Calculated properties

reaction Ru(PhEt)(chd)* → Ru(cyclo[C(CH2CH2)CHCHCHCHCH])(chd)* + H* on Ru(10-15) precovered with 1.2 PhEt per nm², 1.69 nm² cell, PhEt: ethylbenzene, chd: 1,3-cyclohexadiene; rev-vdW-DF2 (remark: this method missed its lab check on clean surfaces' barriers); energy of the transition state relative to the gas-phase reactant: -4.34 eV; energy of the transition state less that on the clean surface, both relative to the gas: 0.69 eV